Relaxed structures from a DFT study of the reaction SbH3(g) → SbH2* + H* (dissociative adsorption; SbH2 goes to the Ga atom and H to the P atom) at two bonded surface atoms (bare Ga and bare P) on clean GaP(110)

They can include metastable forms, forms that only their symmetry keeps from distorting, and reference structures, such as a clean host or a free molecule. Many lattices were held, and may come from another functional. Learned potentials proposed many of the starting structures, and made any amorphous part.

A slab (30 Ga, 15 H, 30 P and 1 Sb atoms), relaxed in r2SCAN+rVV10 with the first 24 atoms held:
76
Lattice="11.5332 0 0 0 10.8736 0 0 0 25" pbc="T T F"
H 1.922 3.625 6
H 5.767 3.625 6
H 9.611 3.625 6
H 1.922 9.062 6
H 5.767 9.062 6
H 9.611 9.062 6
H 0 0.534 6.114
H 3.844 0.534 6.114
H 7.689 0.534 6.114
H 0 5.97 6.114
H 3.844 5.97 6.114
H 7.689 5.97 6.114
P 0 1.359 7.282
P 3.844 1.359 7.282
P 7.689 1.359 7.282
Ga 1.922 2.718 7.282
Ga 5.767 2.718 7.282
Ga 9.611 2.718 7.282
P 0 6.796 7.282
P 3.844 6.796 7.282
P 7.689 6.796 7.282
Ga 1.922 8.155 7.282
Ga 5.767 8.155 7.282
Ga 9.611 8.155 7.282
P 1.922 4.011 9.218
P 5.766 4.01 9.217
P 9.611 4.013 9.218
Ga 0.001 5.372 9.179
Ga 3.845 5.37 9.177
Ga 7.686 5.37 9.176
P 1.922 9.449 9.217
P 9.611 9.449 9.216
P 5.766 9.452 9.215
Ga 0 10.81 9.181
Ga 3.843 10.812 9.181
Ga 7.689 10.81 9.18
P 3.842 1.278 11.127
P 7.687 1.277 11.124
P 11.531 1.274 11.129
Ga 1.92 2.644 11.117
Ga 5.765 2.644 11.118
Ga 9.61 2.643 11.116
P 0.002 6.709 11.127
P 3.843 6.713 11.122
P 7.688 6.717 11.118
Ga 1.923 8.082 11.115
Ga 5.764 8.085 11.111
Ga 9.614 8.079 11.111
P 1.924 4.016 13.049
P 5.766 4.013 13.027
P 9.606 4.015 13.05
P 1.93 9.466 13.04
P 5.763 9.476 13.032
P 9.605 9.454 13.037
Ga 3.851 5.376 13.1
Ga 7.677 5.376 13.088
Ga 11.532 5.372 13.109
Ga -0.001 10.811 13.111
Ga 7.689 10.833 13.112
Ga 3.847 10.851 13.128
Ga 5.749 7.73 14.543
Ga 1.931 2.268 14.578
Ga 9.614 2.259 14.572
Ga 1.904 7.719 14.556
Ga 9.616 7.709 14.56
Ga 5.781 2.426 14.736
P 3.835 6.586 15.149
P 7.671 6.586 15.138
P 0.006 1.128 15.165
P 7.693 1.129 15.155
P 3.859 1.156 15.175
P 11.528 6.566 15.168
Sb 6.134 3.914 17.113
H 7.747 3.932 17.646
H 5.651 5.411 17.749
H 5.542 2.959 18.402

A slab (30 Ga, 15 H, 30 P and 1 Sb atoms), relaxed in r2SCAN+rVV10 with the first 24 atoms held:
76
Lattice="11.5332 0 0 0 10.8736 0 0 0 25" pbc="T T F"
H 1.922 3.625 6
H 5.767 3.625 6
H 9.611 3.625 6
H 1.922 9.062 6
H 5.767 9.062 6
H 9.611 9.062 6
H 0 0.534 6.114
H 3.844 0.534 6.114
H 7.689 0.534 6.114
H 0 5.97 6.114
H 3.844 5.97 6.114
H 7.689 5.97 6.114
P 0 1.359 7.282
P 3.844 1.359 7.282
P 7.689 1.359 7.282
Ga 1.922 2.718 7.282
Ga 5.767 2.718 7.282
Ga 9.611 2.718 7.282
P 0 6.796 7.282
P 3.844 6.796 7.282
P 7.689 6.796 7.282
Ga 1.922 8.155 7.282
Ga 5.767 8.155 7.282
Ga 9.611 8.155 7.282
P 1.924 4.018 9.212
P 5.767 4.004 9.234
P 9.61 4.011 9.217
Ga 3.853 5.372 9.181
Ga 7.684 5.369 9.178
Ga 11.53 5.369 9.173
P 1.923 9.447 9.218
P 5.768 9.446 9.22
P 9.608 9.451 9.215
Ga -0.001 10.807 9.179
Ga 3.847 10.806 9.167
Ga 7.686 10.814 9.181
P 3.852 1.294 11.093
P 7.687 1.285 11.12
P 11.531 1.284 11.121
Ga 1.919 2.647 11.104
Ga 9.606 2.65 11.12
P 3.849 6.702 11.136
P 7.693 6.701 11.127
P 11.524 6.71 11.113
Ga 1.921 8.063 11.106
Ga 5.774 8.07 11.114
Ga 9.607 8.082 11.11
Ga 5.779 2.666 11.17
P 1.922 4.052 13.018
P 1.912 9.452 13.023
P 5.795 9.457 13.036
P 9.6 9.473 13.024
Ga 3.854 10.757 12.98
P 5.772 3.975 13.125
P 9.604 4.007 13.061
Ga 3.889 5.382 13.138
Ga 7.668 5.369 13.115
Ga 11.512 5.389 13.096
Ga 11.528 10.817 13.092
Ga 7.689 10.872 13.119
Ga 1.781 2.335 14.532
Ga 1.918 7.708 14.545
Ga 9.614 7.729 14.543
Ga 9.587 2.25 14.591
Ga 5.777 7.711 14.564
P 3.874 1.35 14.831
Ga 5.918 2.659 15.113
P 11.529 6.58 15.148
P 7.696 1.11 15.176
P 11.517 1.104 15.181
P 3.84 6.604 15.172
P 7.705 6.589 15.157
H 3.682 0.475 15.929
H 3.875 3.973 17.148
H 6.014 5.162 17.244
Sb 5.493 3.562 17.565

A slab (30 Ga, 15 H, 30 P and 1 Sb atoms), relaxed in r2SCAN+rVV10 with the first 24 atoms held:
76
Lattice="11.5332 0 0 0 10.8736 0 0 0 25" pbc="T T F"
H 1.922 3.625 6
H 5.767 3.625 6
H 9.611 3.625 6
H 1.922 9.062 6
H 5.767 9.062 6
H 9.611 9.062 6
H 0 0.534 6.114
H 3.844 0.534 6.114
H 7.689 0.534 6.114
H 0 5.97 6.114
H 3.844 5.97 6.114
H 7.689 5.97 6.114
P 0 1.359 7.282
P 3.844 1.359 7.282
P 7.689 1.359 7.282
Ga 1.922 2.718 7.282
Ga 5.767 2.718 7.282
Ga 9.611 2.718 7.282
P 0 6.796 7.282
P 3.844 6.796 7.282
P 7.689 6.796 7.282
Ga 1.922 8.155 7.282
Ga 5.767 8.155 7.282
Ga 9.611 8.155 7.282
P 1.921 4.013 9.216
P 5.766 4.016 9.215
P 9.611 4.013 9.216
Ga -0.001 5.373 9.178
Ga 3.842 5.373 9.178
Ga 7.69 5.375 9.18
P 1.922 9.449 9.218
P 5.767 9.446 9.217
P 9.611 9.448 9.218
Ga 3.847 10.806 9.175
Ga 7.687 10.807 9.176
Ga 11.532 10.808 9.178
P 3.845 1.279 11.117
P 7.69 1.277 11.12
P 11.532 1.272 11.126
Ga 1.92 2.64 11.108
Ga 5.769 2.648 11.11
Ga 9.611 2.645 11.113
P 0.002 6.711 11.126
P 3.844 6.712 11.123
P 7.69 6.714 11.126
Ga 1.923 8.08 11.115
Ga 5.767 8.078 11.116
Ga 9.612 8.08 11.115
P 1.928 4.015 13.034
P 5.771 4.037 13.031
P 9.604 4.029 13.036
P 5.768 9.446 13.025
P 1.927 9.452 13.049
P 9.61 9.453 13.047
Ga 0.002 5.374 13.106
Ga 3.844 5.392 13.111
Ga 7.687 5.411 13.126
Ga 0.002 10.809 13.106
Ga 3.858 10.81 13.085
Ga 7.682 10.811 13.094
Ga 5.783 2.289 14.539
Ga 9.626 2.279 14.546
Ga 1.915 2.27 14.555
Ga 1.918 7.695 14.569
Ga 9.602 7.702 14.573
Ga 5.754 7.859 14.734
P 3.861 1.147 15.136
P 7.699 1.145 15.144
P 0.002 1.129 15.164
P 3.84 6.564 15.152
P 7.676 6.589 15.174
P 11.527 6.562 15.16
Sb 5.41 9.337 17.117
H 3.802 9.393 17.661
H 5.931 10.825 17.746
H 5.995 8.373 18.403

A slab (30 Ga, 15 H, 30 P and 1 Sb atoms), relaxed in r2SCAN+rVV10 with the first 24 atoms held:
76
Lattice="11.5332 0 0 0 10.8736 0 0 0 25" pbc="T T F"
H 1.922 3.625 6
H 5.767 3.625 6
H 9.611 3.625 6
H 1.922 9.062 6
H 5.767 9.062 6
H 9.611 9.062 6
H 0 0.534 6.114
H 3.844 0.534 6.114
H 7.689 0.534 6.114
H 0 5.97 6.114
H 3.844 5.97 6.114
H 7.689 5.97 6.114
P 0 1.359 7.282
P 3.844 1.359 7.282
P 7.689 1.359 7.282
Ga 1.922 2.718 7.282
Ga 5.767 2.718 7.282
Ga 9.611 2.718 7.282
P 0 6.796 7.282
P 3.844 6.796 7.282
P 7.689 6.796 7.282
Ga 1.922 8.155 7.282
Ga 5.767 8.155 7.282
Ga 9.611 8.155 7.282
P 1.922 4.013 9.218
P 5.766 4.012 9.214
P 9.61 4.012 9.218
Ga -0.001 5.372 9.179
Ga 3.844 5.373 9.177
Ga 7.687 5.371 9.177
P 1.922 9.45 9.217
P 9.611 9.449 9.217
P 5.767 9.451 9.217
Ga 3.844 10.809 9.179
Ga 7.69 10.81 9.179
Ga 11.532 10.81 9.178
P 0.001 1.275 11.125
P 3.845 1.275 11.124
P 7.691 1.276 11.123
Ga 1.924 2.644 11.114
Ga 5.768 2.64 11.107
Ga 9.613 2.644 11.115
P 0 6.711 11.127
P 3.844 6.715 11.122
P 7.688 6.716 11.122
Ga 1.921 8.081 11.113
Ga 5.766 8.085 11.115
Ga 9.611 8.081 11.113
P 1.925 4.018 13.045
P 5.768 4.013 13.016
P 9.609 4.018 13.047
P 1.928 9.463 13.037
P 5.768 9.47 13.038
P 9.607 9.463 13.037
Ga 0 5.375 13.107
Ga 3.852 5.375 13.097
Ga 7.682 5.377 13.096
Ga 0.001 10.817 13.109
Ga 3.847 10.838 13.121
Ga 7.688 10.838 13.119
Ga 1.925 2.268 14.572
Ga 9.606 2.268 14.572
Ga 1.916 7.716 14.553
Ga 5.769 7.722 14.552
Ga 9.625 7.716 14.554
Ga 5.768 2.37 14.674
P 3.845 6.581 15.149
P 7.693 6.584 15.148
P -0.001 1.132 15.162
P 3.848 1.144 15.169
P 7.685 1.14 15.167
P 0.003 6.571 15.163
H 5.767 3.855 15.931
Sb 5.852 4.411 17.593
H 7.182 3.347 17.86
H 4.764 3.148 18.039

A slab (30 Ga, 15 H, 30 P and 1 Sb atoms), relaxed in r2SCAN+rVV10 with the first 24 atoms held:
76
Lattice="11.5332 0 0 0 10.8736 0 0 0 25" pbc="T T F"
H 1.922 3.625 6
H 5.767 3.625 6
H 9.611 3.625 6
H 1.922 9.062 6
H 5.767 9.062 6
H 9.611 9.062 6
H 0 0.534 6.114
H 3.844 0.534 6.114
H 7.689 0.534 6.114
H 0 5.97 6.114
H 3.844 5.97 6.114
H 7.689 5.97 6.114
P 0 1.359 7.282
P 3.844 1.359 7.282
P 7.689 1.359 7.282
Ga 1.922 2.718 7.282
Ga 5.767 2.718 7.282
Ga 9.611 2.718 7.282
P 0 6.796 7.282
P 3.844 6.796 7.282
P 7.689 6.796 7.282
Ga 1.922 8.155 7.282
Ga 5.767 8.155 7.282
Ga 9.611 8.155 7.282
P 1.921 4.012 9.218
P 5.765 4.012 9.215
P 9.61 4.012 9.217
Ga 3.844 5.371 9.177
Ga 7.687 5.372 9.178
Ga 11.532 5.372 9.178
P 1.921 9.449 9.216
P 9.611 9.449 9.218
P 5.767 9.45 9.216
Ga -0.001 10.81 9.179
Ga 3.843 10.809 9.178
Ga 7.689 10.809 9.179
P -0.001 1.275 11.126
P 3.843 1.274 11.122
P 7.689 1.277 11.123
Ga 1.921 2.643 11.115
Ga 5.765 2.641 11.11
Ga 9.611 2.645 11.114
P 3.843 6.714 11.121
P 7.689 6.711 11.124
P 11.53 6.708 11.127
Ga 1.918 8.077 11.109
Ga 5.768 8.081 11.111
Ga 9.609 8.081 11.115
P 1.924 4.016 13.049
P 5.766 4.013 13.023
P 9.608 4.016 13.047
P 1.92 9.455 13.033
P 5.771 9.47 13.029
P 9.604 9.461 13.041
Ga -0.001 5.375 13.11
Ga 3.851 5.376 13.096
Ga 7.683 5.376 13.106
Ga 3.842 10.818 13.105
Ga 7.687 10.841 13.118
Ga 11.53 10.815 13.109
Ga 5.786 7.726 14.544
Ga 1.92 2.261 14.569
Ga 9.603 2.268 14.572
Ga 1.91 7.714 14.557
Ga 9.615 7.711 14.559
Ga 5.761 2.354 14.659
P 3.841 1.12 15.146
P 3.856 6.597 15.138
P 7.682 1.142 15.173
P 11.528 1.129 15.164
P -0.001 6.569 15.166
P 7.691 6.575 15.161
H 5.666 3.714 16.067
Sb 4.654 3.933 17.499
H 5.732 5.164 18.029
H 5.603 2.727 18.294
